substitutional Mo on Al sites at the Σ3 (112)[1-10] STGB in CsCl-structured NiAl, areal solute density 1.24 atoms/nm² by DFT (r2SCAN) (remark: not checked against measurements) -> E_seg (best site, relative to the matching site in bulk NiAl, negative if bound) -0.27 eV